{"formula": "wurtzite ZnS", "sg": "P63mc", "xc": "DD-RSH-CAM with spin-orbit coupling", "computed excess of the least direct gap over the band gap by DD-RSH-CAM [eV]": 0.00, "inverse range of the screening [Å⁻¹]": 1.29}